Calculated properties

[SevenNet-l3i5 (machine-learned potential)] tetragonal tantalum carbide Ta4C5 (I4/m), +2% equibiaxial strain in (001): E(ε) − E(0) = 15.07 meV per atom, ⟨σ∥⟩ (tension positive) = 9.213 GPa
[DFT-PBEsol] rhombohedral ordered Ge1.5Sn1.5N4 (R-3m), -2% equibiaxial strain in (11-20): strain perpendicular to the (11-20) plane = 1.150 %
[DFT-PBEsol] SmOCl (P4/nmm), +1.6% biaxial strain in the (110) plane: density of states within about 0.2 eV of the Fermi energy = 2.408 states/eV per atom, spin polarisation in the vicinity of the Fermi level = 100 %, maximum local spin moment = 4.978 μ_B, E(ε) − E(0) = 3.897 meV per atom, ⟨σ∥⟩ (tension positive) = 2.141 GPa
[DFT (LDA)] ordered MoS1.5Se0.5, 2D form, strained +1.2% along both in-plane axes: theoretical minimum direct band gap = 1.471 eV
[PBE0@PBE] K2TaNbO6 (R3m), +2.25% biaxial strain in the (0001) plane, other dimensions held: theoretical band gap Eg = 5.05 eV; vs measured: unstrained KTa0.5Nb0.5O3 (alloy): band gap 3.6 eV
[DFT-r2SCAN] cubic intermetallic Co3RhAl4 (Im-3m): density of states within about 0.2 eV of the Fermi energy = 0.335 states/eV per atom
[DFT-PBEsol] cubic calcium chloride CaCl2 (Fm-3m): lattice constant a = 6.624 angstrom, density = 2.536 g/cc, nearest-neighbor distance averaged over all atoms = 2.868 angstrom, minimum first-shell distance around Cl = 2.868 angstrom, maximum first-shell Cl–neighbour separation r_max = 2.868 angstrom; vs measured: CaCl2 (Pnnm): density 2.2 g/cm³ (given as relative density)
[DFT-PBEsol] Ni2Cu3Al2 (R3m), -3% biaxial strain in the (0001) plane: theoretical band gap Eg = 0.00 eV